DFT results

With r2SCAN, we obtain for Na3Li3Sb2F12 (space group Ia-3d) a ¹²¹Sb quadrupole coupling constant of 1.09 mm/s.